Task: estimate the DFT (PBEsol) result for the (110) surface of Y4TaN5 (space group I4) (5.3 Å film).
Answer: theoretical energy band gap 0.00 eV

Q: What does HSE06 hybrid DFT give for TiCo2Al3(110) surface (space group P4/mmm) (7.9-Å-thick slab)?
A: The theoretical energy band gap is 0.00 eV.

Q: What does HSE06 hybrid DFT give for CaZnO2(10-10) surface (space group P3121) (15.7-Å-thick slab)?
A: The theoretical energy band gap is 3.67 eV.

Task: estimate the WC result for AgGeSiP3(010) surface (space group Cm) (7.5-Å-thick slab).
Answer: theoretical energy band gap 0.20 eV

Q: What does HSE06 hybrid DFT give for the (100) surface of Cd2SnGeAs4 (space group I-42m) (8.8 Å film)?
A: The theoretical energy band gap is 0.34 eV.

Task: estimate the HSE12s result for In2B2PAs3(010) surface (space group Cm) (7.5-Å-thick slab).
Answer: theoretical energy band gap 0.81 eV

Q: What does HSEsol give for ThZn4(100) surface (space group I4/mmm) (6.3-Å-thick slab)?
A: The theoretical energy band gap is 0.00 eV.

Q: What does HSE06+D3(BJ) give for an ultrathin sheet of BiTeSe4 (space group P-1) (3L)?
A: The theoretical energy band gap is 0.00 eV.

Task: estimate the HSE06 hybrid DFT result for BeZnSn2As4 (space group I-42m).
Answer: theoretical energy band gap 0.82 eV

Q: What does sX-LDA give for Ca2Nb2O7 (space group C2/m)?
A: The theoretical energy band gap is 5.61 eV.
In the lab, Ca2Nb2O7 (phase not stated) shows a band gap of 4.3 eV (powder).

Q: What does HSE06 hybrid DFT give for NbCu2(10-10) surface (space group P63/mmc) (12.5-Å-thick slab)?
A: The theoretical energy band gap is 0.00 eV.

Q: What does r²SCAN+rVV10 give for MnCoCdSi(110) surface (space group P4mm) (7.8-Å-thick slab)?
A: The theoretical energy band gap is 0.00 eV.

Task: estimate the HSE06 hybrid DFT result for Ni4Zn3Ge (space group Fmmm).
Answer: theoretical energy band gap 0.00 eV

Task: estimate the HSE06 hybrid DFT result for NaAgAlBS4 (space group C2).
Answer: theoretical energy band gap 3.50 eV

Q: What does SG4 give for Y2BiTe(11-20) surface (space group R-3m) (10.9-Å-thick slab)?
A: The theoretical energy band gap is 0.00 eV.

Q: What does HSEsol give for Sr2PdCuAs2(11-20) surface (space group P-6m2) (6.3-Å-thick slab)?
A: The theoretical energy band gap is 0.00 eV.